Calculated properties

crystal; system; method; remark; stable charge state across the SnO band gap [e]
interstitial H near the interface of amorphous Al2O3 on SnO(001); 4.9 Å from interface 2 in a-Al2O3, bonded to 1 O for q = +1 and to 2 Al for q = -1; r²SCAN+rVV10; "one site in one model; shallow levels aren't counted"; 1